titanium adatom on rhenium (0001) by r²SCAN+rVV10 → shortest distance to an Re atom at the transition state of the lowest-barrier hop 2.42 angstrom, perpendicular height at the transition state for the most favourable hop, referenced to the clean surface's highest atom 1.96 angstrom, Bader partial charge at the lowest-barrier hop's transition state 0.97 e, absolute value of the Hirshfeld-projected spin moment on the adatom, easiest-hop TS 1.04 μ_B